Simulation summary

ωB97M(2) with measured sublimation enthalpies and rev-vdW-DF2's formation energy of the solid run on the reaction TiBr4(g) + 2 SiHCl3(g) + 4 H2(g) → TiSi2(s) + 4 HBr(g) + 6 HCl(g) (remark: the same calculation in ωB97M-V missed its lab check) finished: enthalpy of reaction at 298 K = 7.10 eV
r2SCAN-D4//ωB97X-D3(BJ) run on intermediate of the gas-phase silylation Ir(Me-amd)(CO)2 + Si2H6 → Ir(SiH3)(CO)2 + SiH3N(C(CH3)(NCH3))(CH3), singlet, whose only reacting bonds are the old Ir-N and the new Ir-Si; Me-amd: N,N'-dimethylacetamidinate (remark: not checked against measurements) finished: ΔH(298 K) relative to separated reactants = -92.4 kJ mol⁻¹
HISS run on monoclinic HfO2, V_Hf-V_O associate, on the O site with 3 Hf neighbours at a mean 2.08 Å, net spin 2 μB at charge +2 and 1 μB at charge +1 (remark: such values missed their lab check) finished: E(q = +2, Req of q = +1) − E(q = +2, Req of q = +2) = 1.38 eV, S (q = +2, from the q = +1 geometry) = 40, effective vibrational energy ħΩ of the charge +2 state along the +2/+1 configuration coordinate = 30 meV, E(q = +1, Req of q = +2) − E(q = +1, Req of q = +1) = 1.60 eV, S (q = +1, from the q = +2 geometry) = 42, effective vibrational energy ħΩ of the charge +1 state along the +2/+1 configuration coordinate = 34 meV
r²SCAN run on NiSi (Pnma), As-N pair (As on Si's site and N off-centre on a vacant Ni site), MnP type structure, 96-site supercell, 2.82 Å apart, on lattice sites 2.36 Å apart, sharing no host neighbours, N beside 3 Si and 1 Ni finished: minimum N-Si distance = 1.79 Å, offset Δr(N) from the lattice site = 1.05 Å